Computed values

compound, space group, functional, N(E) within ~0.2 eV of EF [states/eV per atom], Fermi velocity averaged over the Fermi surface [10⁵ m/s]
ScPtPdZn, "I-4m2, no. 119", WC, 0.366, 5.841